{"formula": "R-3 Y6WO12(10-11)/C2/m AlNbO4(110) stack", "xc": "r2SCAN+rVV10 with HSE06 band edges", "VBM of Y6WO12 relative to AlNbO4 [eV]": 0.45, "CBM of Y6WO12 relative to AlNbO4 [eV]": -0.25}